Within optB88-vdW, Ti2TaZrSi4 in Cmmm (-0.75% (001) biaxial strain) is found to have a D(E) averaged from about 0.2 eV below to about 0.2 eV above EF of 0.561 states/eV per atom.
AlInO3 in C2/m was studied in r2SCAN meta-GGA, where its mean atomic volume equals 10.9 Å³/atom.
Within DFT (PBEsol), Ti2SnBaO6 in P4/mmm is found to have a calculated lowest direct bandgap of 1.502 eV.
As measured, unstrained Cu3Sn (orthorhombic Cu3Ti type, Pmmn) has a density of 8.9 g/cm³. Cu3Sn in P63/mmc (+1.5% uniaxial strain along [1-100]) was studied in r2SCAN meta-GGA, where its a-axis lattice constant equals 5.586 angstrom, its mass density equals 9.099 g cm⁻³, its average nearest-neighbor distance equals 2.609 angstrom, its min. Sn–1NN distance equals 2.720 angstrom, its maximum first-shell bond length around tin equals 2.795 angstrom and its mean ε_trans equals -0.570 %.
Sr2AlTaO6 (strontium aluminum tantalate) in P4/mmm (+1.5% biaxial (110) strain at constant perpendicular cell length) was studied in r2SCAN meta-GGA, where its average nearest-neighbor distance equals 2.107 angstrom, its min. Ta–1NN distance equals 1.978 angstrom and its maximum first-shell bond length around tantalum equals 1.981 angstrom.
MoSeTe in P-6m2 was studied in DFT (PBE), where its direction-averaged hole mass mh (harmonic mean) equals 0.797 m_e.
Al2InP3 in P3m1 was studied in r²SCAN+rVV10 (remark: doubtful), where its D(E) averaged from about 0.2 eV below to about 0.2 eV above EF equals 0.312 states/eV per atom.
In the lab, GaP (F-43m) shows an electron mass of 0.25 m_e (n-type, cyclotron mass, B along [100], pulsed-field cyclotron resonance). Within DFT (PBEsol), GaP in R-3m (+0.5% biaxial strain in the (11-20) plane) (remark: doubtful) is found to have a conduction-band effective mass of 0.26 m_e.
PbSi4C7 in P-6 (at 3 GPa) was studied in PET-OMat-S+D3(BJ) (machine-learned potential), where its mean atomic volume equals 12.4 Å³/atom.
Within DFT (PBEsol), GeSiO4 in C2221 (under uniaxial strain of +2% in the [001] direction, other dimensions fixed) is found to have a lowest optical phonon frequency at Γ (imaginary shown as negative) of 62.07 cm^-1, an average high-frequency dielectric constant of 2.552 and a polarization-averaged long-wavelength refractive index of 1.597.
Al3Cu in P4/mmm was studied in PET-OMat-S (machine-learned potential), where its mean atomic volume equals 14.9 Å³/atom.
Hf2CaSrO6 in Pmm2 was studied in DFT (PBEsol), where its mean atomic volume equals 13.7 Å³/atom.